Simulation summary

At the DFT (LDA) level, substitutional arsenic on the germanium site (site 2 of 4) in ordered Sn0.125Si0.375Ge0.5 (P3m1) (1 of 16 replaced) shows a substitution energy of 0.05 eV. At the PBE+D3(BJ) level, the (10-10) surface of Au5CuSn6 (P-3m1) (11.2 Å film) shows a density of states within about 0.2 eV of the Fermi level of 0.490 states/eV per atom. As measured, NiS (P63/mmc) has a formation enthalpy of -92.8 kJ/mol (NiAs type, 298 K). At the DFT-PBE level, alpha-nickel monosulfide (remark: doubtful: it includes the strain energy of another functional's geometry) shows an energy of formation of -0.32 eV per atom. At the DFT-PBEsol level, TaW2(001) surface (Fmmm) (6.8 Å thin film) shows a density of states within about 0.2 eV of the Fermi level of 0.888 states/eV per atom. At the DFT-r2SCAN level, neutral arsenic on the boron site (site 9 of 9) in B12P6As3BiSb2 (Pm) (24-atom supercell, referenced to the pure elements) (remark: doubtful: the cell, or its vacuum, may be too small for this result) shows a defect formation energy of 3.30 eV. At the optB88-vdW level, Ga substituting for Sn (site 3 of 3) in Fe2SnGe (P-6m2) (16.7% Ga) shows a density of states within about 0.4 eV of the Fermi level of 0.774 states/eV per atom, a spin polarisation near the Fermi level of -47.35 %, a net spin moment of the cell of 17.57 μB and a largest spin moment on one atom of 1.557 μB. According to DFT-PBEsol, a neutral vacant fluorine site (3-fold site) in cotunnite-type calcium fluoride (supercell size: 24 atoms) has a mean outward shift of the defect site's first shell of neighbours of 0.040 Å and a largest shift of a host atom of 0.045 Å. According to DFT-PBE, cobalt metastannate (CoSnO3) (R3c) (remark: not the ground state) has a density of 6.447 g/cm³, a mean distance to the nearest neighbour of 2.041 Å, a lattice constant a of 5.332 Å, a lattice constant c of 14.16 Å and a mean distance from Co to its 6 nearest neighbours of 2.148 Å. At the DFT (LDA) level, a 2D sheet of InSbSe3 (R3m) (2L) shows a mean electron mass of 0.16 electron masses. According to WC, a (0001) film of Rh2S3 (about 8 Å thick, with In for the outermost Rh) has an ionization potential of 5.34 eV. At the DFT-PBE level, a (0001) thin film of Pt2Ni (around 13 Å thick, {111} surface in the parent cubic setting, substitutional Rh on the outermost Pt sites) (remark: doubtful) shows a net moment of 0.68 μB per atom. At the DFT-r2SCAN level, the (001) surface of B20 NiSi (P213) (6.7 Å film) shows a surface energy of 0.95 J/m². According to DFT-HSE06, Ti substituting for In (site 3 of 3) in In3GaP4 (P1) (1 in 12) has a calculated gap between filled and empty levels of 1.244 eV, a net spin moment of the cell of 1 μB and a largest spin moment on one atom of 0.753 μB. At the MACE-MPA-0 (machine-learned potential) level, substitutional silver on the platinum site in Na2Pt (Cmcm) (+1.5% biaxial strain in the (10-10) plane, 1/8 doping) shows a substitution energy of -0.37 eV. According to DFT-PBEsol, a neutral hydrogen interstitial defect in ordered Si0.5Ge0.5 (P1) (supercell size: 32 atoms) has a largest shift of a host atom of 0.469 Å. At the DFT-r2SCAN level, a neutral vacant silicon site (3-fold site) in Si2CGe (P63mc) (32-atom supercell, referenced to the pure elements) (remark: doubtful: it includes the strain energy of another functional's geometry) shows a defect formation energy of -0.37 eV. According to DFT-PBE, a neutral vacant arsenic site in La2Co2AlAs (P4mm) (supercell size: 24 atoms) has a density of states within about 0.4 eV of the Fermi level of 0.922 states/eV per atom, a spin polarisation near the Fermi level of 1.63 %, a net spin moment of the cell of 1.534 μB and a largest spin moment on one atom of 0.339 μB. According to DFT (LDA), Cl substituting for O (next to 1 Ir and 2 Pt) in IrPtO4 (Cmmm) (1 in 16) (remark: doubtful: it includes the strain energy of another functional's geometry) has a substitution energy of 3.38 eV. According to DFT-r2SCAN, RuGe (Pm-3m) has a lattice constant a of 3.012 Å. According to DFT-HSE06, Sn3PbS4 (Pm-3m) (remark: doubtful: it includes the strain energy of another functional's geometry) has an energy of mixing from PbS and SnS in the Fm-3m structure of 2.062 meV/atom. According to PET-MAD-S 1.6+D3(BJ) (machine-learned potential), wurtzite indium(III) nitride(11-20) surface (3.5 Å thin film) has a surface energy of 1.43 J/m². At the PBE+D4 level, BaCa2S3(11-20) surface (P-3m1) (8.3 Å thin film) shows an ionization potential of 4.27 eV. According to DFT-r2SCAN, hexagonal rhenium diboride has a density of states within about 0.2 eV of the Fermi level of 0.201 states/eV per atom. According to DFT-PBEsol, covellite CuS (P63/mmc) has a density of states within about 0.4 eV of the Fermi level of 0.329 states/eV per atom. At the DFT-PBE level, BaSeS(010) surface (Cc) (4.9 Å thin film) shows an electron affinity of 3.60 eV. According to HSE06+D4, InGaAsBi(11-20) surface (R3m) (6.6 Å thin film) has a calculated smallest direct gap of 0.816 eV. According to PBE+D3(BJ), a sheet of BiSbTe3 (R3m) (3 layers) has a mean distance to the nearest neighbour of 3.058 Å, a height between the outermost atoms of 27.65 Å and a mean spacing of the layers of 10.10 Å. According to DFT-PBE, GaAl2NAs2(100) surface (Imm2) (3.8 Å thin film) has an electron affinity of 3.50 eV. At the MACE-MPA-0 (machine-learned potential) level, α-rhodium sesquioxide shows a volume of 10.9 Å³ per atom. According to DFT (LDA), Hg2ZnSeTe2(100) surface (Imm2) (4.4 Å thin film) has a surface energy of 0.33 J/m². According to MACE-MPA-0 (machine-learned potential), SrPd2BiP (I4mm) has an energy of formation of -0.67 eV per atom. According to DFT-r2SCAN, sulvanite-type copper tantalum selenide (P-43m) has an energy of formation of -0.60 eV per atom.